Calculated properties

1. K2InBi (space group Pbcm, #57): r2SCAN+rVV10 shear modulus 11 GPa, E 28 GPa
2. SnVO4 (space group Cmmm): r2SCAN+U+rVV10 formation energy per atom -2.2 eV/atom
3. A15 Mo3Os (space group Pm-3n), (100) surface: RPBE hydrogen adsorption energy calculated with the RPBE functional -0.70 eV, adsorption energy of OH calculated with the RPBE functional -1.301 eV, difference in adsorption energy (H minus OH) calculated with the RPBE functional 0.61 eV
4. ZrSn2(11-21) surface (space group P6_222, #180): r2SCAN (remark: on (11−21), next to Zr) kinetic barrier to dissociation of surface-bound NH3 with the r2SCAN meta-GGA 1.15 eV, TS energy for NH3 bond scission calculated with the r2SCAN meta-GGA -0.135 eV
5. SrZr2O5 (space group Pnma): HSE06 net magnetic moment μ 0.0 μB per atom
6. K3Ca2RuO6 (space group C2/m): r2SCAN crystal density 3.74 g/cm^3, signed distance to the hull of all other phases (positive above) -24 meV per atom, atomization energy per atom 4.59 eV/atom
7. Tl3NbTe4 (space group I-43m, #217): r2SCAN+rVV10 mean atomic volume 35 A^3/atom
8. Na3AgS2 (space group Ibam), neutral S vacancy, S-rich: r2SCAN defect formation enthalpy ΔHf 3.8 eV
9. Sn7GeO16 (space group Immm, #71), substitutional gallium on the germanium site: r2SCAN, against HSE06's band edges acceptor level position above Ev 0.83 eV, depth of the defect's deepest level from the nearer band edge 0.83 eV
10. chalcopyrite ZnGeP2: r2SCAN r2SCAN high-frequency relative permittivity 10.51; vs measured: electronic permittivity = 10.07 (chalcopyrite)
11. RbK2BiSe3 (space group P213): HSE06 calculated band gap 3.0 eV
12. YSi3(1 0 1) surface (space group I4/mmm, #139): r2SCAN specific surface energy 0.9 J/m^2
13. B2 MnRh: r2SCAN shear modulus 66 GPa, E 175 GPa
14. Y4Mo4O11 (space group Pbam, #55): r2SCAN incompressibility 183 GPa
15. Mg3Hg2Se5(0 1 0) surface (space group Imm2, #44): r2SCAN+rVV10 specific surface energy 0.5 J/m^2
16. Ac4GeTe3 (space group Cmmm, #65), face: (2 0 1): r2SCAN+rVV10 minimum surface energy among terminations of the (201) plane 0.63 J/m^2, Φ_(201) (most stable termination) 2.63 eV